Calculated properties

α-cristobalite SiO2(101) surface with 4.9 single silanol groups per nm², band of the antisymmetric Hf-N stretch of N bonded to two C and Hf (mixed with the rock of CH3 bonded to N; symmetric N-C stretch of CH3 bonded to N; one mode per cell) at the reacting site after the step La-O-H* + Hf(NMe2)4 → La-O-Hf(NMe2)3* + HNMe2 (earlier: LaCp3 binds at O-H and loses Cp as CpH, then H2O replaces the grafted group's Cp with OH, releasing CpH (twice)), 1.6 nm² cell / r2SCAN+rVV10 (remark: other bonds also changed, which the equation doesn't show; the product may have lower forms) / mean length of the stretching bonds 2.034 Å / Cartesian force constant between the bond's two atoms (along the bond) 18.7 eV/Å² / share of the named motion in the band 47 %